First-principles data

Within r2SCAN ΔSCF on r2SCAN+rVV10 geometries, a C atom (bonded to 2 C and N) of intact adsorbed aniline on (-111)-oriented monoclinic HfO2 with a hydroxylated surface holding 2.3 terminal OH, 2.3 bridged OH and 2.3 H2O per square nanometre (surface coverage 0.76 nm⁻²) (remark: its lab check passed, but had no case like this) is found to have a binding energy E_b of the carbon 1s level with respect to the vacuum level of the surface without adsorbates (calibrated to one measured line) of 291.02 eV.